{"compound": "4H-silicon carbide", "space_group": "P6_3mc", "system": "complex of Si-site Be and Si-site Ti, 4H polytype, charge 0, spin 1, on the hexagonal site of Si and the quasi-cubic site of Si, about Cs symmetry, nucleus: C with 4 Si at 1.89 to 1.90 Å, 3.01 Å from the atom with the most spin, mean of 2 alike", "method": "HSE06 hybrid DFT", "smallest-magnitude principal component of the carbon-13 HFC tensor [MHz]": 0.52, "¹³C hyperfine tensor eigenvalue with the second-largest absolute value [MHz]": 0.79, "A(¹³C) principal value (largest in magnitude) [MHz]": 12.2, "core-polarization contribution to the ¹³C isotropic hyperfine coupling constant [MHz]": -4.38}
{"compound": "pristine GaAs (110) facet", "system": "N atom (bonded to 2 C and Hf, and to Ga of the surface) of intact adsorbed HfCp(NMe2)3, coverage 0.74 per nm²", "method": "r2SCAN ΔSCF on r2SCAN+rVV10 geometries", "remark": "its lab check passed, but had no case like this", "BE(N 1s) relative to E_vac of the surface prior to adsorption (single-line experimental calibration) [eV]": 403.47}
{"compound": "tantalum nitride", "space_group": "P-6m2", "system": "S interstitial migration, at rest S takes a site of N and pushes that atom out, at the highest saddle for diffusion within the (001) plane, S next to 3 N and 3 Ta", "method": "r2SCAN meta-GGA", "shortest S-N interatomic distance [Å]": 1.86, "shortest S-Ta interatomic distance [Å]": 2.15, "separation of the sulfur atom from the closest ideal S-neighboring nitrogen lattice site [Å]": 1.38, "site-to-site distance d for the S jump [Å]": 0.83}
{"compound": "amorphous In-Zn oxide (In:Zn = 1:3)", "system": "O atom (bonded to 1 In and 3 Zn; 3.24 Å from the defect) at an O vacancy with one H 3.0 Å away (charge -1; as H on metal; the missing O was bonded to 1 In and 3 Zn; the metals nearest to the vacant site are Zn at 1.4 Å, Zn at 1.5 Å, In at 2.1 Å, Zn at 2.5 Å and Zn at 3.2 Å)", "method": "LAK on r2SCAN geometries", "remark": "such values missed their lab check; a learned potential made the glass; it may ionize in a larger cell; metals trap two of the electrons, and in HSE06 such forms are almost never as stable as charge +1", "¹⁷O C_Q [MHz]": 3.39}
{"compound": "(110) face of silicon with F at a coverage of 2.4 nm⁻² substituting for H in an original termination of one H per outermost atom", "system": "recoil ejection of F from the surface, kick along the outward normal to the F atom, which has 1 F-Si bond to the surface and is outermost, 1.25 nm² cell at 0 K, one trajectory after a recoil of 7.028 eV", "method": "r2SCAN molecular dynamics", "E_kin,⊥ of the F atom at 6.6 fs [eV]": 5.66, "E_kin,⊥ of the F atom at 14.26 fs [eV]": 3.87, "E_kin,⊥ of the F atom at 23.14 fs [eV]": 2.54, "E_kin,⊥ of the F atom at 33.64 fs [eV]": 1.67, "E_kin,⊥ of the F atom at 47.14 fs [eV]": 1.13, "E_kin,⊥ of the F atom at 62.14 fs [eV]": 0.87}
{"compound": "the reaction SiH2Cl2* → SiHCl2* + H* on Si-terminated PtSi(011) (axes b < a < c) precovered with 15.8 Si per nm²", "system": "1.58 nm² cell", "method": "harmonic transition-state theory on r2SCAN+rVV10//rev-vdW-DF2", "remark": "the same calculation in rev-vdW-DF2 missed its lab check on clean surfaces' barriers; the surface itself rearranges; the layer rearranges into a higher form than its reference, and a lower one may exist; the layer rearranges into a lower form than its reference; an adsorbed state may be short-lived; the search may have missed a lower arrangement of the layer", "300 °C reverse rate constant per site at unit coverages, log10(k/s⁻¹)": -1.6}
{"compound": "Ge(100)-(2×1), with one OH and one H on each dimer, and every OH on the same side of the row", "system": "N atom (in C9H17N2Zr; bonded to 2 C and Zr; accepting an H bond from O; one of 2 alike) of the adsorbed product of the step O-H* + ZrCp(NMe2)3 → O-Zr(C5H5)(NMe2)2* + HNMe2, coverage 0.78 per nm²", "method": "PBEsol ΔSCF on r2SCAN+rVV10 geometries", "remark": "not checked against measurements; the product may have lower forms", "core-electron binding-energy shift, N 1s, relative to N bonded to 2 C and Zr in ZrCp(NMe2)3 gas, averaged over 3 such sites [eV]": -0.48}
{"compound": "adsorbate-free AlN(10-10)", "system": "ordered monolayer of the phosphonic acid C10H6F17O3P (R-PO(OH)2 → RPO3H* + H*, R = 1H,1H,2H,2H-perfluorodecyl, H* on a surface anion), 2.59 molecules per nm², 2 per cell", "method": "BEEF-vdW on rev-vdW-DF2 geometries", "remark": "this kind of calculation missed its lab check; such changes were mostly too negative; protons moved, so the layer isn't quite the equation's product", "ΔWF upon coating (vacuum-level offset, band bending not included) [eV]": 2.36}
{"compound": "molybdenum mononitride", "space_group": "Pnma", "system": "Mo-site In, rich limits set by the pure elements or spontaneous vacancies, ignoring other compounds", "method": "RPBE on r2SCAN geometries", "remark": "not checked against measurements; the perfect host can distort, which makes this less sure", "dissolution energy of In from bulk In (Mo-rich) [eV]": 3.34, "dissolution energy of In from bulk In (N-rich) [eV]": 2.90}
{"compound": "Al3Ir", "space_group": "P6_3/mmc", "system": "unsupported Ø 1.6 nm nanowire with [2-1-10] axial orientation, made, 56 atoms per repeat, as Al42Ir14", "method": "PBEsol on rescaled r2SCAN geometries", "remark": "not checked against measurements; partly reconstructed from the ideal cut", "energy per atom relative to the bulk crystal at 0 K [eV/atom]": 0.393, "excess energy per unit nominal surface area at 0 K [J/m2]": 1.65}
{"compound": "sinoite (disilicon dinitride oxide)", "system": "Si-site Bi, in its lowest form at each charge", "method": "r2SCAN meta-GGA", "remark": "a doubtful state; not checked against measurements", "lowest principal value of the force dipole tensor at defect charge q = -1, Fermi level at the top of the valence band (positive when it dilates the crystal) [eV]": 4.8, "intermediate principal component of the defect elastic dipole in charge state -1, Fermi energy at the valence-band maximum, positive for a defect that expands the host [eV]": 16.9, "P_1 in the -1 charge state for E_F = E_v (elastic dipole principal values ordered P_1 ≥ P_2 ≥ P_3, positive for dilatation of the crystal) [eV]": 30.9}
{"compound": "thermal ALD of ScSi on Sc/Si-terminated ScSi(010) (axes c < a < b) from ScCp3, then SiH3CH3", "system": "doses: 10 Pa for 2 s then 100 Pa for 10 s, with 5 s purges", "method": "a mean-field microkinetic model on r2SCAN+rVV10//rev-vdW-DF2 (worse than guessing on published processes)", "remark": "this model missed its lab check; the model has no silicide that is richer in Si; the precursor already loosens a ligand as it lands; the model has no sink for the precursor's carbon, so any that stays limits growth; no growth of ScSi, with solid SiC favoured; that may be false, as this functional puts deposition too far uphill", "net Sc atom uptake per ALD cycle at 100 °C [atoms/nm²]": 0.00, "net Sc atom uptake per ALD cycle at 200 °C [atoms/nm²]": 0.00, "net Sc atom uptake per ALD cycle at 300 °C [atoms/nm²]": 0.00, "net Sc atom uptake per ALD cycle at 400 °C [atoms/nm²]": 0.00}
{"compound": "Rh4 cluster adsorbed on clean alpha-MoO3(010)", "system": "lowest form found, unreacted with the surface", "method": "r2SCAN+rVV10", "remark": "this method missed its lab check; an atom lies within the surface; includes a change of depth between the clusters", "fragmentation energy into adsorbed clusters of 2 and 2 atoms [eV]": 0.67}
{"compound": "the transition state of the gas-phase ligand exchange Cu(P(CH3)3)(acac) + BH3 → CuH(P(CH3)3) + BH2OC(CH3)(CHC(CH3)(O))", "system": "singlet path; acac: acetylacetonate", "method": "ωB97X-D3(BJ)", "imaginary frequency magnitude [cm⁻¹]": 51, "sum of Hirshfeld atomic charges Σq over the fragment from reactant 1 [e]": 0.27}
{"compound": "amorphous InGaZnO_x (In/Ga/Zn molar ratio 2/3/1)", "system": "Zn atom (bonded to 4 O at 1.96 to 2.12 Å), defect-free, quenched sample 7", "method": "r2SCAN meta-GGA", "remark": "such values missed their lab check; a learned potential made the glass; the sign means little, as η is near 1", "QCC C_Q for Zn-67 [MHz]": 25.2, "asymmetry η_Q of the quadrupole coupling tensor": 0.98}
{"compound": "interstitial N2 in a-InGaZnO with In:Ga:Zn = 2:1:2", "system": "at a site beside a void where it rests at charge 0 as an N2 molecule, with N bonded to no metal, and N bonded to no metal, Fermi level at the conduction band minimum, against N2 gas", "method": "DD-PBE0", "remark": "a learned potential made the glass; not checked against measurements; without dispersion; one site in one model; includes a lasting rearrangement of the glass", "energy required to form the defect in charge state 0 [eV]": 1.43}
{"compound": "Mn substituting for Ni at the (011) twin boundary in MnP-type NiSi", "system": "3.01 solute atoms per nm²", "method": "r2SCAN meta-GGA", "remark": "the functionals differ on the solute's moment", "μ(Mn solute) [Bohr magnetons]": 1.42}
{"compound": "t-phase HfO2 (P42/nmc) with 6.25% Ag (cation-site basis) and 4.69% compensating O vacancies (O-site basis)", "system": "stress-free, one quasi-random Hf30Ag2O61 cell", "method": "r2SCAN+rVV10", "remark": "this method missed its lab check; the tetragonal cell is distorted, and is tetragonal only on average", "mean static k value at fixed strain": 26.8, "lowest principal clamped static permittivity ε^S": 22.3, "intermediate principal static dielectric constant (strain-clamped)": 24.9, "highest principal static relative permittivity at constant strain": 33.1}
{"compound": "(CH3)3CNH2(ads) → CH3C(CH2)(CH3)NH2(ads) + H(ads) on Rh(111) at a PF3 precoverage of 3.0 nm⁻²", "system": "1.01 nm² cell", "method": "RPBE//rev-vdW-DF2", "barrier height from the adsorbed reactant to the transition state [eV]": 1.30, "transition-state energy relative to that on the clean surface, both referenced to the gas phase [eV]": 0.43}
{"compound": "Ru2Al3", "space_group": "I4/mmm", "system": "Cu diffusing by the vacancy mechanism, on Al's site, paired with a vacancy of Al", "method": "r2SCAN meta-GGA", "remark": "this method missed its lab check; an upper bound", "activation energy for diffusion with a frozen-in vacancy concentration [eV]": 0.91}
{"compound": "amorphous InGaZnO_x (In/Ga/Zn molar ratio 1/4/1)", "system": "H that isn't a hydroxyl's at an O vacancy holding one H (charge 0; with one electron trapped on metals)", "method": "LAK on r2SCAN geometries", "remark": "not checked against measurements; a learned potential made the glass; such forms are almost never the stable ones; most sites may ionize in a larger cell; some sites aren't minima in HSE06; some sites have a separate and much higher structure than the next lower charge's", "mean value of the isotropic ¹H hyperfine parameter over 21 sites [MHz]": 71, "minimum isotropic ¹H HFCC across 21 sites [MHz]": -43, "maximum ¹H Fermi contact term among 21 sites [MHz]": 593, "standard deviation (1σ) of the ¹H isotropic hyperfine coupling constant over 21 sites [MHz]": 139, "¹H isotropic hfc, mean over 4 sites where it bonds to 1 Ga [MHz]": 35, "¹H isotropic hfc, mean over 9 sites where it bonds to 2 Ga [MHz]": 87}
{"compound": "CH2CH2OH on Mo(110) with 5.3 preadsorbed I atoms per nm²", "system": "1.12 nm² cell", "method": "optB88-vdW//rev-vdW-DF2", "remark": "the same calculation in rev-vdW-DF2 missed its lab check on clean surfaces", "reaction energy to form it from the gases CH4, H2O and H2 [eV]": 1.62, "weakening of adsorption relative to the clean surface (positive if weaker) [eV]": 0.73}
{"compound": "Si–H bond cleavage in SiH2(OH)-H by F⁻ in aqueous solution", "system": "3 further explicit waters, etchant at 1 mol/L, associative path", "method": "ωB97M-V/SMD//B3LYP-D4", "remark": "this method missed its lab check", "gas-phase ΔE_el part of the activation Gibbs energy at 25 °C [kJ mol⁻¹]": 1.4, "continuum solvation term of the activation Gibbs energy ΔG‡ at 25 °C [kJ mol⁻¹]": 36.2, "zero-point energy contribution to the Gibbs free energy of activation at 25 °C [kJ mol⁻¹]": -1.8, "thermal enthalpy component of the free energy barrier at 25 °C [kJ mol⁻¹]": -2.9, "contribution of the entropy of activation to ΔG‡ at 25 °C (−TΔS‡) [kJ mol⁻¹]": 52.6}
{"compound": "zinc-blende ZnS", "system": "complex of Zn-site Al and Zn-site Na, charge 0, Cs symmetry", "method": "RPBE at r2SCAN's lattice", "remark": "the defect has a further local mode, which wasn't calculated", "average distance between the defect Al and its 4 neighbouring S atoms in a supercell of 64 lattice sites sampled at a single k-point [Å]": 2.264}
{"compound": "CoAl", "space_group": "Pm-3m", "system": "(110) surface, 16.0 Å slab, relaxed in the 1×1 cell, cut between atomic planes 1.99 Å apart, with Co and Al outermost on both sides, for the Co atom 2.12 Å below the outermost atom", "method": "r2SCAN meta-GGA", "outward relaxation relative to the bulk-terminated position [Å]": -0.02, "lateral displacement relative to the bulk-terminated position [Å]": 0.00, "q_Bader [e]": -1.80, "shortest Co-Al interatomic distance [Å]": 2.415}
{"compound": "amorphous InGaZnO4 with a low mass density of 5.53 g cm⁻³", "system": "O atom (bonded to 1 In, 1 Ga and 1 Zn; 2.93 Å from the defect) at an O vacancy with one H 3.2 Å away (charge -1; as H on metal; the missing O was bonded to 3 In and 1 Ga; the metals nearest to the vacant site are Zn at 1.4 Å, In at 1.8 Å, In at 2.3 Å, Ga at 3.0 Å and Ga at 3.5 Å)", "method": "HSE06 on r2SCAN geometries", "remark": "such values missed their lab check; a learned potential made the glass; metals trap two of the electrons, and in HSE06 such forms are almost never as stable as charge +1; includes a lasting rearrangement of the glass", "¹⁷O C_Q [MHz]": 4.77}
{"compound": "GaAl7N8", "space_group": "Cm", "system": "Pd on Al's site, an ordered alloy, on the 2a site with 4 N neighbours at a mean 1.90 Å", "method": "HSE06 hybrid DFT", "remark": "a charge may not be stable", "q_max (stable charge states) [e]": 2}
{"compound": "zinc blende AlN with Zn on 16.7% of the cation sites and Ge on 16.7% of the cation sites", "system": "stress-free, one quasi-random Al32Zn8Ge8N48 cell", "method": "HSE06 on r2SCAN+rVV10 geometries", "remark": "not checked against measurements", "energy difference from the wurtzite phase, E − E_wurtzite [meV per formula unit]": 5.0}
{"compound": "GaMe3 adsorbed on bare diamond(100), with symmetric dimers (2×1)", "system": "coverage 0.99 per nm², reacted: split into GaCH3 (on C) and 2 × CH3 (on C), 2 Ga-C bonds opened", "method": "r2SCAN+rVV10", "remark": "this method missed its lab check; other products may be lower", "reaction energy for chemisorption from the gas, with reaction at the surface (negative = exothermic) [eV]": -5.34}
{"compound": "a-GeO2", "system": "one He atom, at one cell's lowest site, centred 3.1 Å from the nearest atom of the undisturbed glass, closest contact He to O 3.09 Å", "method": "rev-vdW-DF2 on r2SCAN+rVV10 geometries", "remark": "not checked against measurements; a learned potential made the glass", "ΔE_sol (free gas → dissolved state, negative if exothermic) [eV]": -0.05}
{"compound": "amorphous HfSiO4", "system": "reaction Si-O + CH3OH → Si-OCH3 + H-O of one molecule with one Si-O bond, lowest found in a search over such bonds", "method": "r2SCAN on r2SCAN+rVV10 geometries", "remark": "barely checked against measurements; a learned potential made the glass; probably about 0.2 eV too low, to judge by coupled cluster on molecules; the search is unsure in glasses with a metal; the molecule may have easier ways to react; the attacked bond doesn't fully break", "saddle-point energy (isolated molecule + pristine glass taken as zero) [eV]": 0.75}
{"compound": "rhodium aluminide", "space_group": "Pm-3m", "system": "Ag diffusing by the vacancy mechanism, on Rh's site, paired with a vacancy of Rh", "method": "r2SCAN meta-GGA", "remark": "not checked against measurements", "binding energy of the solute–vacancy pair (positive values mean binding) [eV]": 0.16}